Computed values

compound & symmetry & theory & result \\
\hline
TiPt$_{3}$ & Pmmn, orthorhombic & PBEsol & density of states within about 0.2 eV of the Fermi level 0.429 states/eV per atom \\
Ta5Pb & Cmmm & r²SCAN & density 16.38 g/cm³; mean distance to the nearest neighbour 2.849 Å; lattice constant a 4.659 Å; lattice constant b 13.79 Å; lattice constant c 3.509 Å; mean distance from the Ta site to its first shell of neighbours 3.064 Å \\